Computed values

splitting of an adsorbed H₂ molecule into 2 H adatoms on Ru(0001)
functional: harmonic transition-state theory on rev-vdW-DF2
remark: this method missed its lab check on barriers; it probably has a faster way to split
lg(k_rev/s⁻¹) at 300 °C, site-normalised, unit coverages: 7.5
log₁₀ of the surface reaction probability per collision from the gas phase at 300 °C: 0.0